Li2MgSiS4 (I-42m) / SCAN / formation energy -1.36 eV/atom